DFT results

Within HSE06+D3(BJ), TiMo₂S₈ (space group P3̄m1) (pressure: 2 GPa) is found to have a computed smallest direct gap of 0.397 eV.